| crystal | symmetry | system | method | WF [eV] |
|---|---|---|---|---|
| MnCo4Al5 | P4/m | (211) surface | DFT-r2SCAN | 4.7 |
| GdTi4C2O4 | Cmcm | (130) surface | DFT-r2SCAN | 2.4 |
| SmMnSi₂(041) slab | Cmcm | - | DFT-r2SCAN | 4.0 |
| MgIrSn(110) slab | F4̄3m | - | DFT-r2SCAN | 4.1 |